Calculated properties

Crystal	Space group	System	Theory	Result
MgIn2SnO6 (magnesium indium tin oxide)	R3	free holes	r2SCAN + SOC	Seebeck coefficient at 900 K (doping 1e+18 per cm³) 865 μV/K; Seebeck coefficient at 900 K (doping 1e+19 per cm³) 666 μV/K; Seebeck coefficient at 900 K (doping 1e+20 per cm³) 468 μV/K; Seebeck coefficient at 900 K (doping 1e+21 per cm³) 270 μV/K
Na3TlO2	Pnma	electrons	r2SCAN + SOC	Seebeck coefficient at 900 K (doping 1e+18 per cm³) -662 μV/K; Seebeck coefficient at 900 K (doping 1e+19 per cm³) -464 μV/K; Seebeck coefficient at 900 K (doping 1e+20 per cm³) -268 μV/K; Seebeck coefficient at 900 K (doping 1e+21 per cm³) -95 μV/K
SrAl2O4	C2	electrons	HSE06 + SOC	Seebeck coefficient at 900 K (doping 1e+18 per cm³) -529 μV/K; Seebeck coefficient at 900 K (doping 1e+19 per cm³) -332 μV/K; Seebeck coefficient at 900 K (doping 1e+20 per cm³) -152 μV/K
BaSr2Ti2O7	I4/mmm	holes	HSE06 + SOC	Seebeck coefficient at 900 K (doping 1e+18 per cm³) 842 μV/K; Seebeck coefficient at 900 K (doping 1e+19 per cm³) 643 μV/K; Seebeck coefficient at 900 K (doping 1e+20 per cm³) 446 μV/K; Seebeck coefficient at 900 K (doping 1e+21 per cm³) 259 μV/K